First-principles data

| formula | system | functional | remark | result |
|---|---|---|---|---|
| am-InGaZnO4 | Ga atom (bonded to 4 O; 3.67 Å from the defect) at an O vacancy (charge 0; the missing O was bonded to 1 In and 3 Zn; nearest metals Zn at 1.6 Å, Zn at 1.8 Å, In at 1.9 Å, Zn at 2.5 Å and Ga at 3.3 Å) | HSE06 on r2SCAN geometries | such values missed their lab check; a learned potential made the glass | ⁷¹Ga quadrupole coupling constant (C_Q) 13.2 MHz |
| amorphous In-Ga-Zn-O (In:Ga:Zn = 1:3:2) | Ga atom (bonded to 4 O; 2.71 Å from the defect) at interstitial H (charge -1; as a hydroxyl; nearest metals Zn at 2.4 Å, In at 2.7 Å, Ga at 2.7 Å, Zn at 2.7 Å and In at 2.8 Å) | r2SCAN | such values missed their lab check; a learned potential made the glass; metals trap two of the electrons, and in HSE06 such forms are almost never as stable as charge +1; includes a lasting rearrangement of the glass | ⁷¹Ga quadrupole coupling constant (C_Q) 10.8 MHz; η (EFG) 0.69 |
| non-crystalline In-Ga oxide of metal composition In:Ga = 1:1 | Ga atom (bonded to 5 O; 3.17 Å from the defect) at an O vacancy holding two H (charge +2; as one H on metal and a hydroxyl; the missing O was bonded to 1 In and 2 Ga; nearest metals In at 2.0 Å, Ga at 2.2 Å, Ga at 2.2 Å, Ga at 3.2 Å and In at 3.3 Å) | r2SCAN | such values missed their lab check; a learned potential made the glass; the structure isn't a minimum in HSE06 | ⁷¹Ga quadrupole coupling constant (C_Q) 20.1 MHz; η (EFG) 0.86 |
| am-Ga2O3 | Ga atom (with a share of the trapped electrons; neighbours O at 1.90, 1.91 and 1.96 Å; nearest metal Ga at 2.49 Å; 1.59 Å from the defect) at an O vacancy holding one H (charge -1; as H on metal; the missing O was bonded to 3 Ga; nearest metals Ga at 1.6 Å, Ga at 1.6 Å, Ga at 2.1 Å, Ga at 3.3 Å and Ga at 3.4 Å) | LAK on r2SCAN geometries | such values missed their lab check; a learned potential made the glass; metals trap two of the electrons, and in HSE06 such forms are almost never as stable as charge +1 | ⁷¹Ga quadrupole coupling constant (C_Q) -30.4 MHz; η (EFG) 0.21 |
| amorphous In-Ga-Zn oxide (In:Ga:Zn = 4:2:3) | Ga atom (bonded to 4 O; 3.26 Å from the defect) at an O vacancy holding two H (charge +2; as one H on metal and a hydroxyl; the missing O was bonded to 1 In, 1 Ga and 2 Zn; nearest metals Ga at 1.8 Å, Zn at 2.1 Å, In at 2.5 Å, Zn at 2.9 Å and Zn at 3.5 Å) | r2SCAN | such values missed their lab check; a learned potential made the glass | ⁷¹Ga quadrupole coupling constant (C_Q) 12.9 MHz; η (EFG) 0.34 |
| amorphous In-Ga-Zn oxide (In:Ga:Zn = 2:1:1) | Ga atom (bonded to 4 O; 2.71 Å from the defect) at interstitial H (charge -1; as H on metal; nearest metals Zn at 1.7 Å, In at 2.0 Å, Ga at 2.7 Å, In at 3.2 Å and In at 3.3 Å) | HSE06 on r2SCAN geometries | such values missed their lab check; a learned potential made the glass; usually not the lowest form at this charge | ⁷¹Ga quadrupole coupling constant (C_Q) -23.5 MHz |
| amorphous In-Ga-Zn-O (In:Ga:Zn = 2:2:1) | Ga atom (bonded to 4 O at 1.81 to 1.90 Å) (the higher in coupling of 2 such), defect-free, quenched sample 1 | r2SCAN with semicore states | such values missed their lab check; a learned potential made the glass | ⁷¹Ga quadrupole coupling constant (C_Q) 17.8 MHz |
| non-crystalline In-Ga oxide of metal composition In:Ga = 2:1 | Ga atom (bonded to 4 O at 1.84 to 1.92 Å), defect-free, quenched sample 2 | r2SCAN with semicore states | such values missed their lab check; a learned potential made the glass | ⁷¹Ga quadrupole coupling constant (C_Q) 15.0 MHz |
| amorphous Ga-Zn oxide (Ga:Zn = 1:5) | Ga atom (bonded to 4 O; 3.23 Å from the defect) at an O vacancy (charge +2; the missing O was bonded to 1 Ga and 2 Zn; nearest metals Zn at 2.0 Å, Ga at 2.0 Å, Zn at 2.5 Å, Zn at 3.2 Å and Ga at 3.2 Å) | HSE06 on r2SCAN geometries | such values missed their lab check; a learned potential made the glass | ⁷¹Ga quadrupole coupling constant (C_Q) 27.0 MHz |
| amorphous Ga-Zn oxide (Ga:Zn = 1:1) | Ga atom (bonded to 4 O; 4.00 Å from the defect) at an O vacancy (charge 0; the missing O was bonded to 1 Ga and 3 Zn; nearest metals Zn at 1.5 Å, Ga at 1.7 Å, Zn at 1.8 Å, Zn at 2.5 Å and Ga at 3.3 Å) | r2SCAN | such values missed their lab check; a learned potential made the glass; the sign means little, as η is near 1 | ⁷¹Ga quadrupole coupling constant (C_Q) -4.0 MHz; η (EFG) 0.93 |
| non-crystalline In-Ga oxide of metal composition In:Ga = 1:2 | Ga atom (with a share of the trapped electrons; neighbours O at 1.89, 1.92 and 1.94 Å; nearest metal Ga at 2.72 Å; 1.59 Å from the defect) at an O vacancy (charge 0; the missing O was bonded to 1 In and 2 Ga; nearest metals Ga at 1.6 Å, Ga at 1.7 Å, In at 2.2 Å, In at 3.3 Å and Ga at 3.5 Å) | HSE06 on r2SCAN geometries | such values missed their lab check; a learned potential made the glass | ⁷¹Ga quadrupole coupling constant (C_Q) -19.7 MHz; η (EFG) 0.82 |
| amorphous In-Ga-Zn oxide (In:Ga:Zn = 3:1:2) | Ga atom (bonded to 4 O; 3.67 Å from the defect) at interstitial H (charge -1; as a hydroxyl; nearest metals Ga at 2.4 Å, In at 2.6 Å, Zn at 2.7 Å, In at 2.7 Å and In at 2.9 Å) | HSE06 on r2SCAN geometries | such values missed their lab check; a learned potential made the glass; metals trap two of the electrons, and in HSE06 such forms are almost never as stable as charge +1; includes a lasting rearrangement of the glass | ⁷¹Ga quadrupole coupling constant (C_Q) 7.9 MHz |
| amorphous In-Ga-Zn-O (In:Ga:Zn = 5:1:3) | Ga atom (with a share of the trapped electrons; neighbours O at 1.85, 1.89 and 1.90 Å; nearest metal In at 2.67 Å; 5.32 Å from the defect) at interstitial H (charge -1; as a hydroxyl; nearest metals Ga at 2.4 Å, In at 2.4 Å, In at 2.7 Å, Ga at 2.9 Å and In at 2.9 Å) | LAK on r2SCAN geometries | such values missed their lab check; a learned potential made the glass; the structure isn't a minimum in HSE06; metals trap two of the electrons, and in HSE06 such forms are almost never as stable as charge +1; includes a lasting rearrangement of the glass | ⁷¹Ga quadrupole coupling constant (C_Q) 22.4 MHz; η (EFG) 0.46 |
| non-crystalline In-Ga oxide of metal composition In:Ga = 1:5 | Ga atom (bonded to 5 O at 1.91 to 1.98 Å), defect-free, quenched sample 1 | r2SCAN | such values missed their lab check; a learned potential made the glass | ⁷¹Ga quadrupole coupling constant (C_Q) 14.9 MHz; η (EFG) 0.29 |
| amorphous In-Ga-Zn oxide (In:Ga:Zn = 1:4:1) | Ga atom (bonded to 5 O at 1.86 to 2.29 Å), defect-free, quenched sample 2 | LAK on r2SCAN geometries | such values missed their lab check; a learned potential made the glass | ⁷¹Ga quadrupole coupling constant (C_Q) -20.5 MHz |
| amorphous In-Ga-Zn-O (In:Ga:Zn = 1:1:2) | Ga atom (bonded to 5 O at 1.84 to 2.29 Å), defect-free, quenched sample 1 | LAK on r2SCAN geometries | such values missed their lab check; a learned potential made the glass | ⁷¹Ga quadrupole coupling constant (C_Q) 23.4 MHz |
| amorphous In-Ga-Zn-O (In:Ga:Zn = 2:1:2) | Ga atom (bonded to 4 O; 3.43 Å from the defect) at an O vacancy holding one H (charge +1; as H on metal; the missing O was bonded to 3 In and 1 Ga; nearest metals Ga at 1.8 Å, In at 2.4 Å, In at 2.5 Å, In at 2.5 Å and Ga at 3.6 Å) | LAK on r2SCAN geometries | such values missed their lab check; a learned potential made the glass | ⁷¹Ga quadrupole coupling constant (C_Q) 24.8 MHz |
| amorphous In-Ga-Zn-O (In:Ga:Zn = 2:3:1) | Ga atom (bonded to 4 O; 3.17 Å from the defect) at interstitial H (charge +1; as a hydroxyl; nearest metals Ga at 2.4 Å, In at 2.6 Å, In at 2.9 Å, Zn at 3.0 Å and Ga at 3.1 Å) | HSE06 on r2SCAN geometries | such values missed their lab check; a learned potential made the glass; includes a lasting rearrangement of the glass | ⁷¹Ga quadrupole coupling constant (C_Q) 22.2 MHz |
| amorphous In-Ga-Zn oxide (In:Ga:Zn = 1:2:1) | Ga atom (bonded to 4 O; 3.24 Å from the defect) at an O vacancy (charge 0; the missing O was bonded to 1 In, 2 Ga and 1 Zn; nearest metals Ga at 1.6 Å, In at 1.6 Å, Zn at 1.9 Å, Ga at 3.2 Å and Ga at 3.2 Å) | LAK on r2SCAN geometries | such values missed their lab check; a learned potential made the glass; includes a lasting rearrangement of the glass | ⁷¹Ga quadrupole coupling constant (C_Q) 15.5 MHz |
| amorphous In-Ga-Zn-O (In:Ga:Zn = 4:1:1) | Ga atom (bonded to 5 O; 3.08 Å from the defect) at interstitial H (charge +1; as a hydroxyl; nearest metals Ga at 2.4 Å, In at 2.7 Å, In at 2.7 Å, Ga at 2.9 Å and Ga at 3.1 Å) | LAK on r2SCAN geometries | such values missed their lab check; a learned potential made the glass | ⁷¹Ga quadrupole coupling constant (C_Q) 6.3 MHz |
| non-crystalline Ga-Zn oxide of metal composition Ga:Zn = 5:1 | Ga atom (bonded to 4 O at 1.79 to 1.92 Å), defect-free, quenched sample 2 | HSE06 on r2SCAN geometries | such values missed their lab check; a learned potential made the glass | ⁷¹Ga quadrupole coupling constant (C_Q) 24.6 MHz |
| amorphous In-Ga-Zn-O (In:Ga:Zn = 1:1:4) | Ga atom (bonded to 4 O at 1.83 to 1.91 Å), defect-free, quenched sample 2 | r2SCAN | such values missed their lab check; a learned potential made the glass | ⁷¹Ga quadrupole coupling constant (C_Q) -9.4 MHz; η (EFG) 0.88 |
| non-crystalline Ga-Zn oxide of metal composition Ga:Zn = 2:1 | Ga atom (bonded to 4 O; to 5 O without the defect; 3.11 Å from the defect) at an O vacancy holding one H (charge -1; as H on metal; the missing O was bonded to 3 Ga; nearest metals Ga at 1.8 Å, Ga at 2.4 Å, Ga at 2.5 Å, Ga at 2.6 Å and Zn at 3.0 Å) | r2SCAN | such values missed their lab check; a learned potential made the glass; metals trap two of the electrons, and in HSE06 such forms are almost never as stable as charge +1 | ⁷¹Ga quadrupole coupling constant (C_Q) 15.1 MHz; η (EFG) 0.52 |
| amorphous In-Ga oxide (In:Ga = 3:1) | Ga atom (bonded to 5 O; 2.61 Å from the defect) at interstitial H (charge -1; as H on metal; nearest metals Ga at 1.7 Å, In at 1.7 Å, Ga at 2.6 Å, In at 2.9 Å and In at 3.4 Å) | LAK on r2SCAN geometries | such values missed their lab check; a learned potential made the glass; usually not the lowest form at this charge; includes a lasting rearrangement of the glass | ⁷¹Ga quadrupole coupling constant (C_Q) 12.7 MHz |